Calculated properties

Tl2SnBr6 [Fm-3m]
functional: DFT (r2SCAN)
volume: 32.6 Å³/atom

Sc4FeAl3 [P4/mmm]
functional: PET-OMat-S (machine-learned potential)
bulk modulus: 83 GPa

HfZr2NiSi4 [Pm]
functional: MACE-MPA-0 (machine-learned potential)
volume: 16.3 Å³/atom

SrAu2GeO4 [I222], -3% uniaxial strain along [010], other dimensions held
functional: revPBE0
theoretical smallest direct gap: 2.777 eV

TiTa2Ge2 [P4/mbm]
functional: DFT (r2SCAN)
volume: 16.3 Å³/atom

Cd2Zn4S2TeSe3 [Cm], uniaxial strain ε = -2% along [001]
functional: DFT (PBEsol)
volume: 23.9 Å³/atom

AgC2N3 [Pnma], +1.5% biaxial strain in the (001) plane
functional: DFT (r2SCAN)
longest distance from Ag to its first shell of neighbours: 2.076 Å
strain normal to the (001) plane: -1.617 %

FePtAl2 [P4/mmm]
functional: DFT (r2SCAN)
lowest optical phonon at the zone centre (negative if imaginary): 138.8 cm⁻¹

Hf3PbO [Cmcm]
functional: DFT (PBEsol)
volume: 17.8 Å³/atom

C10H8Br2F2Sb2Ni [P-1]
functional: r2SCAN+rVV10
remark: doubtful: it includes the strain energy of another functional's geometry
formation energy: -0.07 eV/atom

C10H8Br2Fe [P21], 3 GPa
functional: r2SCAN+D3(BJ)
longest distance from Br to its first shell of neighbours: 1.872 Å
change in volume: -14.31 %

NiIr2Se4 [C2/m], uniaxial strain ε = -0.8% along [001]
functional: DFT (r2SCAN)
lattice constant a: 12.38 Å
lattice constant b: 3.744 Å
lattice constant c: 6.389 Å
density: 9.875 g/cm³
mean distance to the nearest neighbour: 2.485 Å
shortest distance from Ir to its first shell of neighbours: 2.464 Å

Ir8Li3CuGe4 [I4/mmm]
functional: PET-OMAD-S (machine-learned potential)
volume: 12.9 Å³/atom

Cd6SSe2Te3 [Pmm2]
functional: N12
bulk modulus: 44 GPa

Hf2Zr6ON [Fm-3m], +1% uniaxial strain along [110]
functional: AM05
density of states within about 0.2 eV of the Fermi level: 0.798 states/eV per atom

TiTa2Mo [P42/mmc]
functional: PET-MAD-S 1.6 (machine-learned potential)
transverse speed of sound in a polycrystal: 2.011 km/s
elastic Debye temperature: 260.5 K

Zr2SnSe6 [C2/m]
functional: r2SCAN+rVV10
formation energy: -1.16 eV/atom

SrCa3Co2Ag2N2 [Fmmm]
functional: hybrid DFT (HSE06)
shear modulus (Hill average): 41.17 GPa
Young's modulus (Hill average): 104.2 GPa
Poisson's ratio (Hill average): 0.266
longitudinal speed of sound in a polycrystal: 5.081 km/s
transverse speed of sound in a polycrystal: 2.870 km/s
elastic Debye temperature: 356.7 K

BeZnTe2 [Pm], Pm configuration, 58% heteroatomic pairs
functional: HSEsol
remark: doubtful: it includes the strain energy of another functional's geometry
energy relative to the Pna21 order: 10.12 meV/atom

Ca2NiO3Br [P4/nmm]
functional: DFT-LDA
magnetic moment: 0.13 μB/atom

FeAlSn [I4mm]
functional: DFT (r2SCAN)
theoretical band gap: 0.00 eV

TiSn4C5 [P3m1]
functional: PBEsol+DMFT
largest lasting moment of a d shell in the paramagnet: 0.038 μB
largest instantaneous moment of a d shell: 1.446 μB

Co4Zn3Sn [I4/mmm]
functional: DFT (r2SCAN)
density: 9.378 g/cm³
mean distance to the nearest neighbour: 2.475 Å
lattice constant a: 4.113 Å
lattice constant c: 11.52 Å
mean distance from the Co site to its 14 nearest neighbours: 2.678 Å

LaAg5Se4 [C2/m], +0.8% biaxial strain in the (100) plane
functional: DFT (r2SCAN)
remark: doubtful: the gap is so narrow that the bands may be crossed or inverted
theoretical smallest direct gap: 0.096 eV